First-principles data

r²SCAN+U predicts that cubic perovskite SrFeO3 (space group Pm-3m) has a density of 5.57 g/cm^3 and a Fermi-level density of states of 0.11 per eV per atom. When it is measured, the density is 5.488 g/cm³ (perovskite, from unit-cell volume).
r2SCAN meta-GGA gives cesium strontium neptunium oxide (CsSr₂NpO₆) (space group R3m, #160) a density of 5.99 g/cm^3, an energy relative to competing phases of 102 meV atom⁻¹ and a cohesive energy of the solid of 5.36 eV/atom.
r²SCAN+rVV10 predicts that AgRuF6 (space group P42/mcm) has a density of 5.00 g/cm^3, an energy relative to competing phases of -70 meV atom⁻¹ and a cohesive energy of the solid of 3.75 eV/atom.
r2SCAN meta-GGA gives α-MoNa₂O₄ a density of 3.67 g/cm^3, an energy relative to competing phases of -103 meV atom⁻¹ and a cohesive energy of the solid of 4.97 eV/atom. Experimentally, it has a density of 3.5 g/cm³.
r²SCAN+rVV10 gives As₂Ta₃Te₂ (space group R-3m, #166) a density of 10.59 g/cm^3, an energy relative to competing phases of 62 meV atom⁻¹, a cohesive energy of the solid of 5.66 eV/atom and a Fermi-level density of states of 0.36 per eV per atom.
r²SCAN+rVV10 predicts that cesium tantalum chloride (Cs₂TaCl₆) (space group Fm-3m, #225) has a density of 4.11 g/cm^3, an energy relative to competing phases of -35 meV atom⁻¹ and a cohesive energy of the solid of 4.02 eV/atom.
r²SCAN+rVV10 predicts that Bi25O24Cl27 (space group Cm) has a density of 7.24 g/cm^3, an energy relative to competing phases of 10 meV atom⁻¹ and a cohesive energy of the solid of 3.68 eV/atom.
r2SCAN meta-GGA predicts that yttrium magnesium hydride (Y₃Mg₂H₄) (space group I4/mmm, #139) has a density of 3.55 g/cm^3, an energy relative to competing phases of 14 meV atom⁻¹, a cohesive energy of the solid of 3.35 eV/atom and a Fermi-level density of states of 0.34 per eV per atom.
DFT (PBE) predicts that the Sc-Ti-Ga compound Sc₃Ti₂Ga₃ (space group P6₃/mcm, #193) has a density of 4.78 g/cm^3, an energy relative to competing phases of 30 meV atom⁻¹, a cohesive energy of the solid of 4.33 eV/atom and a Fermi-level density of states of 1.23 per eV per atom.
r2SCAN meta-GGA gives sodium lutetium tungsten oxide (NaLuW₂O₈) (space group I-4, #82) a density of 7.79 g/cm^3, an energy relative to competing phases of 7 meV atom⁻¹ and a cohesive energy of the solid of 6.37 eV/atom.
r²SCAN+U predicts that Rb2CrVF6 (space group P4/mmm) has a density of 4.34 g/cm^3 and an energy relative to competing phases of 32 meV atom⁻¹.
DFT (PBE) predicts that scandium antimonide (ScSb) (space group P6₃/mmc, #194) (no spin) has a density of 5.31 g/cm^3, a cohesive energy of the solid of 4.35 eV/atom and a Fermi-level density of states of 0.22 per eV per atom. Measurements on ScSb (Fm-3m) find a cohesive energy of 774 kJ/mol (heats of formation).
DFT (PBE) predicts that chromium molybdenum oxide (CrMo₂O₆) (space group P4₂/mnm, #136) has a density of 5.86 g/cm^3, an energy relative to competing phases of 19 meV atom⁻¹, a cohesive energy of the solid of 5.88 eV/atom and a Fermi-level density of states of 0.38 per eV per atom.
r2SCAN meta-GGA gives F₆LiP (space group Cmc2₁, #36) a density of 2.65 g/cm^3, an energy relative to competing phases of 38 meV atom⁻¹ and a cohesive energy of the solid of 4.20 eV/atom. When F6LiP (R-3) is measured, the density is 2.84 g/cm³.
r²SCAN+rVV10 gives lithium europium gallium fluoride (LiEuGaF₆) (space group P312, #149) a density of 4.83 g/cm^3, an energy relative to competing phases of 2 meV atom⁻¹ and a cohesive energy of the solid of 4.79 eV/atom.
DFT (PBE) gives FeSiS (space group P21/c) a density of 4.86 g/cm^3, an energy relative to competing phases of 178 meV atom⁻¹ and a cohesive energy of the solid of 4.57 eV/atom.
r²SCAN+rVV10 gives BiBrO₂Pb (space group P4/mmm, #123) a density of 8.68 g/cm^3 and a cohesive energy of the solid of 3.93 eV/atom.
r²SCAN+rVV10 gives potassium zinc arsenide (KZn₄As₃) (space group R3m, #160) a density of 5.03 g/cm^3 and a cohesive energy of the solid of 2.45 eV/atom.
r²SCAN+rVV10 gives lithium europium aluminum fluoride (LiEuAlF₆) (space group F-43m, #216) a density of 4.65 g/cm^3, an energy relative to competing phases of 25 meV atom⁻¹ and a cohesive energy of the solid of 5.28 eV/atom.
r2SCAN meta-GGA predicts that double perovskite Ba₂CaMoO₆ has a density of 5.70 g/cm^3, an energy relative to competing phases of -46 meV atom⁻¹ and a cohesive energy of the solid of 5.83 eV/atom.
r2SCAN meta-GGA predicts that O₇SSeTh (space group Pmn2₁, #31) has a density of 4.01 g/cm^3, an energy relative to competing phases of 28 meV atom⁻¹ and a cohesive energy of the solid of 5.23 eV/atom.
r2SCAN meta-GGA gives LiBaSb (space group P63/mmc) a density of 4.58 g/cm^3, an energy relative to competing phases of -66 meV atom⁻¹ and a cohesive energy of the solid of 3.20 eV/atom.
r2SCAN meta-GGA predicts that lithium radium osmium oxide (LiRa₂OsO₆) (space group Fm-3m, #225) has a density of 8.78 g/cm^3, a cohesive energy of the solid of 5.15 eV/atom and a Fermi-level density of states of 0.31 per eV per atom.
r²SCAN+U predicts that cubic perovskite CoO₃Sr has a density of 5.77 g/cm^3, an energy relative to competing phases of 82 meV atom⁻¹ and a Fermi-level density of states of 0.22 per eV per atom. In the lab, it shows a density of 5.605 g/cm³ (perovskite, from unit-cell volume).
r²SCAN+U gives iron fluoride (FeF₂) (space group C2/m, #12) a density of 4.26 g/cm^3 and an energy relative to competing phases of 72 meV atom⁻¹. As measured, FeF2 (rutile, P42/mnm) has a density of 4.28 g/cm³.
r²SCAN+U gives Y3UO6 (space group R-3) a density of 6.35 g/cm^3, an energy relative to competing phases of 135 meV atom⁻¹ and a Fermi-level density of states of 0.06 per eV per atom.
r2SCAN meta-GGA gives barium cerium tin oxide (Ba₂CeSnO₆) (space group C2/m, #12) a density of 6.67 g/cm^3 and a cohesive energy of the solid of 5.81 eV/atom.
DFT (PBE) predicts that Ge₂Lu₃Pd₃Si (space group P-62m, #189) has a density of 10.22 g/cm^3, an energy relative to competing phases of 7 meV atom⁻¹, a cohesive energy of the solid of 4.90 eV/atom and a Fermi-level density of states of 0.54 per eV per atom.
r²SCAN+rVV10 gives W4Si8N16Se3 (space group P1) a density of 5.58 g/cm^3 and a cohesive energy of the solid of 6.10 eV/atom.
r2SCAN meta-GGA predicts that CuMnF4 (space group P21/c) has a density of 4.42 g/cm^3, an energy relative to competing phases of -16 meV atom⁻¹ and a cohesive energy of the solid of 4.15 eV/atom.
r2SCAN meta-GGA predicts that Li3LuSb2 (space group P-3m1) has a density of 5.89 g/cm^3, an energy relative to competing phases of -8 meV atom⁻¹ and a cohesive energy of the solid of 3.27 eV/atom.
r2SCAN meta-GGA gives Li2ReO3 (space group P4/mmm) a density of 6.38 g/cm^3, an energy relative to competing phases of 264 meV atom⁻¹ and a cohesive energy of the solid of 4.90 eV/atom.